According to LDA, monoclinic Pb3Hg3SeTe5 in No. 8 has a computed band gap of 0.64 eV.
At the r²SCAN+rVV10+SOC level, a (10-10) slab of trigonal tantalum germanide Ta10Ge7 in No. 162 (t_film = 13.4 Å) shows a computed band gap of 0.00 eV.
At the r2SCAN level, tetragonal intermetallic TiPdNiAu in No. 119 shows a computed band gap of 0.00 eV.
At the HSE06+D3 level, monoclinic In2Te4S in No. 12 shows a computed band gap of 1.16 eV.
According to PBEsol+DMFT, a (10-10) slab of trigonal intermetallic LaScPd2Ga2 in No. 164 (t_film = 3.8 Å) has a computed band gap of 0.00 eV.
According to LDA, a (100) slab of tetragonal Cs2PbCl2At2 in No. 139 (t_film = 14.1 Å) has a computed band gap of 2.02 eV.
At the HSEsol level, a (11-20) slab of hexagonal intermetallic TiCuAl in No. 187 (t_film = 4.2 Å) shows a computed band gap of 0.00 eV.
According to HSE06, the (100) surface of BaAgBiS3 in P21/m (8.2 Å film) has a computed band gap of 0.89 eV.
At the PBEsol level, tetragonal Sc3SiN in No. 127 shows a computed band gap of 0.00 eV.
According to vdW-DF-cx, a (10-10) slab of hexagonal intermetallic Zr2CoGa3 in No. 194 (t_film = 13.5 Å) has a computed band gap of 0.00 eV.
According to r2SCAN, a (11-20) slab of trigonal intermetallic Ru3Co2Ni in No. 156 (t_film = 7.9 Å) has a computed band gap of 0.00 eV.
According to HSE06, orthorhombic Np in No. 62 has a computed band gap of 0.00 eV. Experiment gives it a band gap of 0 eV (a metal, no gap).
At the HSE06@PBE level, K6ZnCdH10 in I-42m shows a computed band gap of 4.68 eV.
According to HSE06, a (100) slab of tetragonal intermetallic MoSn5 in No. 140 (t_film = 3.6 Å) has a computed band gap of 0.00 eV.
According to PBEsol, the (110) surface of TiCoNiGa in F-43m (4.1 Å film) has a computed band gap of 0.00 eV.
At the HSE06 level, tetragonal europium palladium germanide EuPdGe3 in No. 107 shows a computed band gap of 0.00 eV.
At the rSCAN level, CuIn2SbSe2 in F222 shows a computed band gap of 0.00 eV.
According to r²SCAN+rVV10, a (010) slab of monoclinic intermetallic La2PtSn2 in No. 12 (t_film = 4.6 Å) has a computed band gap of 0.00 eV.
At the PBEsol+D3(BJ) level, LaZn3Si in Fmm2 shows a computed band gap of 0.00 eV.
At the HSE06 level, the (11-20) surface of MoRhCo2 in P3m1 (8.0 Å film) shows a computed band gap of 0.00 eV.
According to BLYP+D3, the (11-20) surface of RbTlS in P3m1 (8.6 Å film) has a computed band gap of 1.70 eV.
According to TM, a thin film exposing the (100) face of lanthanum palladium gold germanide LaPdAuGe2 (approximately 9 Å thick, indexed in the unit cell of the ordered structure) has a computed band gap of 0.00 eV.
At the HSE06 level, orthorhombic intermetallic CoZnSn in No. 40 shows a computed band gap of 0.00 eV.
According to HSE06, a (001) film of TiNiAl2 (about 12 Å thick (on the ordered crystal's own axes)) has a computed band gap of 0.00 eV.